First-principles data

Task: estimate the rev-vdW-DF2 result for Ta(CH₃O)₄(NH)* decomposition to Ta(CH₃O)₄* and NH* over the N-terminated (101̄1) facet of epsilon-TaN.
Answer: Ta-N distance in the transition state (breaking bond) 2.64 Å, magnitude of the transition state's imaginary frequency (rigid slab) 264 cm-1, net Bader charge on the adsorbate in the transition state -1.06 e and zero-point correction to the forward barrier -0.05 eV